Computed values

Within DD-PBE0 on HSE06 geometries, Al substituting for Zr in baddeleyite (ZrO2) (charge +1, spin 1, about C1 symmetry, nucleus: Zr with 7 O at 2.03 to 2.28 Å, 2.28 Å from the atom with the most spin) (remark: a lower, rearranged state exists) is found to have a ⁹¹Zr nuclear quadrupole coupling constant (NQCC) of -43.0 MHz and a Voronoi spin population of the atom of -0.022 electrons.
Ga substituting for Hf in ordered Hf0.5Zr0.5O2 (Pc) (polar orthorhombic phase, Hf and Zr in alternate (001) planes, charge +1, spin 1, about C1 symmetry, nucleus: Zr with 7 O at 2.02 to 2.35 Å, 2.35 Å from the atom with the most spin) was studied in DFT-HSE06 (remark: a lower, rearranged state exists), where its ⁹¹Zr nuclear quadrupole coupling constant (NQCC) equals -43.5 MHz, its η equals 0.18, its Voronoi spin population of the atom equals -0.011 electrons, its l = 0 projected spin population in the atom's PAW sphere equals -0.002 electrons, its PAW-sphere p spin population of the atom equals -0.001 electrons and its N_d↑ − N_d↓ in the atom's PAW sphere equals -0.007 electrons.